DFT results

Within LDA, tetragonal NaPoSe₂ (#141) is found to have an electronic DOS in a window of about ±0.2 eV centered on the Fermi energy of 0.227 states/eV per atom.
Within PBEsol, orthorhombic SnGe (#51) is found to have an electronic DOS in a window of about ±0.2 eV centered on the Fermi energy of 0.100 states/eV per atom.
The (101̄0) face of hexagonal HfCoAl (#189) (11.8 Å film) was studied in LDA, where its electronic DOS in a window of about ±0.2 eV centered on the Fermi energy equals 0.854 states/eV per atom.
Within r2SCAN+rVV10, the (010) face of orthorhombic Zr₅TiZn₆ (#65) (20.7 Å film) is found to have an electronic DOS in a window of about ±0.2 eV centered on the Fermi energy of 0.489 states/eV per atom.
Zr2TiVC4 (R3m) was studied in vdW-DF2, where its electronic DOS in a window of about ±0.2 eV centered on the Fermi energy equals 0.331 states/eV per atom.
monoclinic AgGa₄Al₃ (#12) was studied in r2SCAN+SOC, where its electronic DOS in a window of about ±0.2 eV centered on the Fermi energy equals 0.372 states/eV per atom.
The (112̄0) face of trigonal BaLa₂Co (#164) (10.1 Å film) was studied in PBEsol, where its electronic DOS in a window of about ±0.2 eV centered on the Fermi energy equals 1.327 states/eV per atom.
Within rev-vdW-DF2, the (0001) face of hexagonal IrZn₂Ge (#194) (16.4 Å film) is found to have an electronic DOS in a window of about ±0.2 eV centered on the Fermi energy of 0.213 states/eV per atom.